Simulation summary

We ran DFT-PBE on Hf3Zr3Al6C10 [P3m1] (at 10 GPa) and found that its calculated Eg is 0.00 eV.
We ran DFT (r2SCAN) on Al2TaNbO8 [Pnc2, No. 30] and found that its calculated Eg is 3.43 eV.